Simulation summary

r2SCAN predicts that half-Heusler HfIrAs has a cell volume per atom of 18.9 Å³ per atom. PBE predicts that CeRh2Ag in P4/mmm has a total magnetic moment per atom of 0.00 μB/atom.